First-principles data

Crystal	Symmetry	Case	Functional	Remark	Result
host Hf-O bond close to the interface of an amorphous HfO2 film on amorphous In2O3	-	2.0 Å into the amorphous HfO2 from interface 1, total charge 0, reaction: among the atoms of Hf-O + HF, a step that breaks O-H and forms O-H	HISS	one path at one site in one model; a more direct path may be much lower; an end point may not be fully relaxed; more than one step, with one saddle converged; not checked against measurements	forward activation energy 0.67 eV; energy of the transition state relative to the final state 0.16 eV
B⁺ + F⁻ ion-pair channel in gas-phase electron–BF collisions	-	-	B2GP-PLYP-D3(BJ)//ωB97X-D3(BJ)	not checked against measurements	thermodynamic energy threshold E_thr at 0 K 12.82 eV
an extra Na atom in amorphous Zn2SiO4	-	Fermi level at mid-gap	r2SCAN	not checked against measurements; a learned potential made the glass	thermodynamically stable charge state 1 e
monoclinic ZrO2	P21/c, #14	zirconium vacancy neighboring germanium on the zirconium site, in the lowest form on its migration path	r2SCAN	a rival form or path lies close; an unsure charge correction; not checked against measurements	ΔV_rel (q = -4, E_F = E_V) 12.4 Å3; relaxation volume of the defect with charge -4, electron chemical potential at the CBM 12.0 Å3